DFT results

1. anatase (titanium dioxide), Co-for-Ti substitution, charge -2, spin 3/2, about C2 symmetry, nucleus: O with 2 Ti at 1.83 to 1.92 Å and 1 Co at 2.02 Å, 2.02 Å from the atom with the most spin, mean of 2 alike: DD-PBE0 on HSE06 geometries a_iso(¹⁷O) -14.5 MHz, A_dip(¹⁷O) (A∥ = A_iso + 2A_dip) -1.69 MHz, ¹⁷O CQ -1.03 MHz, net spin within the atom's Voronoi cell 0.035 electrons
2. 4H-silicon carbide [No. 186], defect pair of a Ge-for-Si substitution and an O-for-C substitution, 4H polytype, charge +1, spin 1/2, on the hexagonal site of C and the quasi-cubic site of Si, about Cs symmetry, nucleus: Si with 4 C at 1.87 to 1.89 Å, 3.09 Å from the atom with the most spin, mean of 2 alike: PBEsol on HSE06 geometries net spin within the atom's Voronoi cell 0.009 electrons
3. adsorbate-free Pd(111), C atom (in CH3Ga; bonded to 3 H and Ga) of reacted GaMe3 (split into CH3Ga (on Pd) and 2 × CH3 (on Pd)), coverage 0.95 per nm²: PBEsol ΔSCF on r2SCAN+rVV10 geometries (remark: its lab check passed, but had no case like this; other products may be lower) C 1s core-level binding energy (CLBE, Fermi-level reference, aligned to one measured peak) 283.62 eV
4. amorphous Ga-Zn oxide (Ga:Zn = 2:1), O atom (neighbours Ga at 1.91 Å (which has 4 O), Ga at 1.97 Å (4 O), Ga at 2.09 Å (5 O), Zn at 2.25 Å (4 O); 2.0 Å from the defect) at an O vacancy (charge +2; the missing O was bonded to 2 Ga and 1 Zn; nearest metals Zn at 1.9 Å, Ga at 1.9 Å, Ga at 3.0 Å, Zn at 3.3 Å and Ga at 3.5 Å): LAK on r2SCAN geometries (remark: such values missed their lab check; a learned potential made the glass) NQCC C_Q for ¹⁷O -2.98 MHz, asymmetry ηQ of the quadrupole coupling tensor 0.28
5. amorphous SiO2 with 4.1 F per nm², ligand transfer F* + Zn(CH3)2 → CH3* + ZnF(CH3), which hands CH3 to a top Si atom (originally bonded to 3 O and 1 F), 1.45 nm² cell: HSE06-D3(BJ)//r2SCAN+rVV10 (remark: r2SCAN+rVV10 missed its lab check on barriers; one patch of a glass that a learned potential made; the surface is metastable, as it has a lower form) activation energy Ea, referenced to the adsorbed state 1.58 eV, apparent activation barrier relative to the separated reactants 1.14 eV, barrier for the reverse step, starting from the adsorbed products 1.35 eV, effective activation energy Ea,eff (largest uphill climb from any state to a later one, desorption included) 1.58 eV
6. non-crystalline In-Zn oxide of metal composition In:Zn = 2:1, O atom (bonded to 4 In; 2.66 Å from the defect) at an O vacancy holding one H (charge +1; as H on metal; the missing O was bonded to 3 In; nearest metals In at 2.1 Å, In at 2.2 Å, In at 2.5 Å, Zn at 3.1 Å and Zn at 3.1 Å): r2SCAN (remark: not checked against measurements; a learned potential made the glass; without the cell's charged background, about 0.2 eV higher per unit of positive charge; with the core hole its sign may differ) initial-state ΔBE(O 1s) vs. the O mean in the defect-free film 0.18 eV, defect-induced initial-state shift in the O 1s binding energy of the same atom 0.26 eV
7. β-gallium oxide, Os-for-Ga substitution, charge +2, spin 3/2, on the Ga site with 6 O at a mean 2.00 Å, about Cs symmetry, nucleus: Ga with 6 O at 1.90 to 2.19 Å, 3.14 Å from the atom with the most spin, mean of 2 alike: DD-PBE0 on HSE06 geometries (remark: the isotropic part lacks core polarization) A_iso(⁶⁹Ga) 28.5 MHz, Ga-69 dipolar hyperfine constant A_dip (A∥ = A_iso + 2A_dip) 1.64 MHz
8. amorphous HfO2 with 6.7 OH per nm², reaction O-H* + AlMe2Cl → O-AlMeCl* + CH4 (first ligand exchange), 1.19 nm² cell: r2SCAN+rVV10 (remark: one patch of a glass that a learned potential made; other bonds change too; charges from the smooth valence density) net charge on the reacting H atom from Bader analysis of the transition state 0.42 e, net charge on the reacting Al atom from Bader analysis of the transition state 2.37 e, net charge on the reacting C atom from Bader analysis of the transition state -0.61 e
9. β-Si3N4 [P63/m], Mg on Si's site next to Ti on Si's site, net spin 1 μB at charge +1 and 0 μB at charge 0: DD-r2SCAN (remark: such values missed their lab check) Eem^vert (e⁻ capture, initial q = +1) 5.25 eV, vertical optical transition energy for hole ionization at q = +1 1.70 eV
10. a-InGaZnO₄, one Ar atom: transition-state theory on rev-vdW-DF2 on r2SCAN+rVV10 geometries (remark: not checked against measurements; a learned potential made the glass; uncertain by an order of magnitude or more; a real film may be far more permeable; in some cells the gas only turns or shifts at the saddle, or the barrier is only a lower bound for its path, or a lower path may be missing, or the top is approximate, as no saddle converged, or one of the path's saddles is unconfirmed, so the barrier may be too low) log10 of the permeation coefficient in mol/(m·s·Pa) (low-pressure limit, 25 °C, median of 5 cells) -86.7, log10 of the permeation coefficient in mol/(m·s·Pa) (low-pressure limit, 200 °C, median of 5 cells) -60.0, log10 of the permeation coefficient in mol/(m·s·Pa) (low-pressure limit, 400 °C, median of 5 cells) -46.4
11. diamond-cubic Ge [Fd-3m], vacancy of Ge next to interstitial H, in its lowest form at each charge: DD-r2SCAN (remark: the spin is unsure) E(−1/−2) - E_VBM 0.42 eV, pressure coefficient of the (-1/-2) transition level relative to the valence band maximum -2 meV/GPa, ∂(E_CBM − ε(-1/-2))/∂P 50 meV/GPa
12. Al replacing Ru at the Σ9 (221) symmetric tilt boundary about [11̄0] in CsCl-type RuAl, substituting on the most open Ru site, one antisite atom per 0.80 nm²: r2SCAN (remark: not checked against measurements) E_seg vs. substitutional solute in bulk RuAl (E_seg < 0: segregation favored) 0.46 eV